First-principles data

1. bare hexagonal La2O3(0001), C atom (bonded to H, 2 C and Hf; one of 5 alike) of intact adsorbed HfCp(NMe2)3, coverage 0.83 per nm²: r2SCAN ΔSCF on r2SCAN+rVV10 geometries (remark: not checked against measurements) initial-state part of the C 1s shift (relative to C bonded to H, 2 C and Hf in gaseous HfCp(NMe2)3) -0.08 eV